Calculated properties

a-InGaZnO<sub>4</sub> at a low density of 5.24 g/cm³, Ga atom (bonded to 4 O at 1.82 to 1.85 Å), pristine, quenched model 1 by r²SCAN with semicore states (remark: such values missed their lab check; a learned potential made the glass) → ⁷¹Ga quadrupolar coupling constant C_Q 13.7 MHz
amorphous In-Ga-Zn-O (In:Ga:Zn = 2:1:1), O atom (neighbours Ga at 2.06 Å (which has 5 O), Zn at 2.09 Å (5 O), In at 2.11 Å (6 O), In at 2.23 Å (6 O)), defect-free melt-quenched model 2, after rearrangement to a lower-energy configuration, 1 eV broadening, energies calibrated against the measured peak of ZnO by LAK with a full core hole on r²SCAN geometries (remark: not checked against measurements; a learned potential made the glass) → absolute height of the 1st of 3 peaks in the oxygen K-edge absorption spectrum 0.92 Mb, peak absorption cross section at the oxygen K edge (2nd peak out of 3) 0.86 Mb, O K-edge NEXAFS cross section at the 3rd of 3 maxima 0.55 Mb
H<sub>2</sub>* dissociation to 2 H* on Si-terminated tetragonal MoSi<sub>2</sub>(112) in the presence of preadsorbed hydrogen (9.7 atoms/nm²), supercell area of 1.24 nm² by harmonic transition-state theory on RPBE//rev-vdW-DF2 (remark: the surface itself rearranges; the barrier may be too high, as the path starts above the reactants' lowest state; the layer rearranges into a higher form than its reference, and a lower one may exist; DFT didn't follow the whole path) → log10 of the reverse rate constant in s⁻¹ at 300 °C, per site at unit coverages 2.1
F on O's site in amorphous In-Zn oxide (In:Zn = 1:5), at an O site originally bonded to Zn at 1.98 Å, Zn at 2.01 Å, In at 2.16 Å, In at 2.23 Å, Fermi level at the conduction band minimum, against ½F2 and ½O2 by HSE06 (relaxed in HSE06) (remark: a learned potential made the glass; not checked against measurements; one site in one model) → ΔE<sub>f</sub> (charge +1) -1.01 eV
wurtzite GaN [P63mc], interstitial Zn, charge +2 by DFT-PBEsol → d(Zn–N) for the 3 closest N atoms 1.99 angstrom, spring constant along the Zn–N axis for each of the 3 nearest N atoms 7.0 eV/Å², d(Zn–Ga) for the 3 closest Ga atoms 2.37 angstrom, spring constant along the Zn–Ga axis for each of the 3 nearest Ga atoms 7.5 eV/Å², zinc–gallium separation for the 4th to 6th closest neighbouring gallium atoms 2.51 angstrom, radial spring constant between zinc and the 4th to 6th closest gallium atoms 5.5 eV/Å²
α-Al2O3 [R-3c], Mg on Al's site, charge +1, spin 1, about C1 symmetry by r²SCAN on HSE06 geometries → total aluminum spin population -0.04 electrons, total magnesium spin population 0.01 electrons, total oxygen spin population 2.03 electrons
aqueous cleavage of the Si-Si bond of SiH3-SiH3 (a cluster model of silicon) by F⁻ with NH4⁺, 3 extra explicit H2O, [preassociated etchant] = 1 M, associative mechanism by ωB97M-V/C-PCM//B3LYP-D4 (remark: this method missed its lab check; the change with temperature is unreliable; rough, as its top isn't a saddle) → lg(k/s⁻¹) per bond from Eyring theory at 80 °C and c(preassociated etchant) = 1 mol/L -1.7
the gas-phase reaction Al(N(CH3)2)F2 → Al(N(CH3)2)F + F by PBE0-D3(BJ) (remark: not checked against measurements) → reaction enthalpy at 298 K 629.1 kJ mol⁻¹, reaction entropy ΔS at T = 298 K and p = 1 bar 146 J/(mol K)
neutral Sr atom interacting with a neutral Cs atom in vacuum, energetically lowest electronic state obtained by scalar-relativistic r²SCAN → energy difference ΔE between the second-lowest and lowest electronic configurations found at a separation of 0.35 Å 0.87 eV, energy difference ΔE between the second-lowest and lowest electronic configurations found at a separation of 0.4 Å 0.22 eV, energy difference ΔE between the second-lowest and lowest electronic configurations found at a separation of 0.6 Å 0.92 eV, energy difference ΔE between the second-lowest and lowest electronic configurations found at a separation of 0.7 Å 0.95 eV, energy difference ΔE between the second-lowest and lowest electronic configurations found at a separation of 1 Å 0.81 eV, energy difference ΔE between the second-lowest and lowest electronic configurations found at a separation of 1.1 Å 0.62 eV
cubic indium monophosphide [F-43m], In vacancy (VIn), charge 0, spin 1/2, about Cs symmetry, nucleus: P with 3 P at 2.25 Å, part of the defect, 5.2 Å from the atom with the most spin by r²SCAN on HSE06 geometries (remark: a lower, rearranged state exists; the state is in doubt; rough, as it's sensitive to the k-mesh; the isotropic part lacks core polarization) → isotropic ³¹P hyperfine coupling constant 2.53 MHz, axial hyperfine parameter b of phosphorus-31 (with A∥ = a + 2b) 0.65 MHz
Co(0001) (clean surface), ordered monolayer of the alkyne C6H10 (R-C≡CH → RCC* + ½ H2, R = butyl) by rev-vdW-DF2 (remark: not checked against measurements; a small difference, which magnifies errors) → reaction energy ΔE<sub>r</sub> per molecule inserted into the monolayer (from 3.81 to 4.76 molecules/nm², negative if downhill) -2.5 eV, reaction energy ΔE<sub>r</sub> per molecule inserted into the monolayer (from 4.76 to 5.44 molecules/nm², negative if downhill) -1.1 eV
α-cristobalite SiO<sub>2</sub>(101) surface with a single-silanol density of 4.9 nm⁻², reaction O-AlMe2* + H2O → O-AlMe(OH)* + CH4 (co-reactant's ligand exchange; following O-H* + AlMe3 → O-AlMe2* + CH4; the grafted Al is bonded to one O and one OH of the surface), 1.63 nm² supercell by rev-vdW-DF2//r²SCAN+rVV10 (remark: not checked against measurements) → adsorption energy before reaction (negative if bound) -0.89 eV, overall reaction energy, from separated reactants to separated products -1.47 eV, reaction energy at the most stable site found, from separated reactants to separated products -1.85 eV, E(adsorbed products) − E(separated reactants), before desorption -1.18 eV
Co(CH3CH(CH2)NC(CH3)NCH(CH3)CH3)(iPr-amd) adsorbed on Co/Si-terminated CoSi(100), iPr-amd: N,N'-diisopropylacetamidinate by rev-vdW-DF2 (remark: this method missed its lab check) → formation energy referenced to solid Co and gas-phase CH<sub>4</sub>, NH<sub>3</sub> and H<sub>2</sub> 10.97 eV
splitting of chemisorbed CNH<sub>2</sub> into adsorbed CNH and a hydrogen adatom on Si-terminated CoSi<sub>2</sub>(111) by harmonic transition-state theory on RPBE//rev-vdW-DF2 → base-10 logarithm of the forward reaction rate constant in s⁻¹ at 200 °C 1.8, base-10 logarithm of the forward reaction rate constant in s⁻¹ at 300 °C 3.7, base-10 logarithm of the forward reaction rate constant in s⁻¹ at 400 °C 5.1, log10 of the reverse rate constant in s⁻¹ at 300 °C, per site at unit coverages 1.7
gaseous GaMe(SMe), name: (methanethiolato)(methyl)gallium by CCSD(T)//ωB97X-D3(BJ) (remark: not checked against measurements) → ionisation energy (vertical) 7.35 eV, ionization energy (adiabatic) 6.42 eV, electron affinity (vertical) 1.20 eV, adiabatic electron affinity EA_ad 1.68 eV, anion VDE 2.02 eV
HI/β-Si<sub>3</sub>N<sub>4</sub>(0001) with 6.0 NH<sub>2</sub> and 6.0 NH per nm², molecular adsorbate, areal density 0.67 nm⁻² by rev-vdW-DF2//r²SCAN+rVV10 (remark: not checked against measurements; at best metastable, as a reacted form is lower in r2SCAN+rVV10) → E<sub>ads</sub> (negative for stable adsorption) -0.24 eV